Calculated properties

the study of adsorption in HSE06+D4 (starting from r2SCAN+rVV10's structures) run on (100) Hg2P3Cl surface [C2/c] finished: energy of adsorption of CO from the D4-corrected HSE06 hybrid functional = -0.15 eV
the study of adsorption in HSE06+D4 (starting from r2SCAN's structures) run on (01-12) delafossite CuGaO2 surface finished: energy of adsorption of CO from the D4-corrected HSE06 hybrid functional = -0.36 eV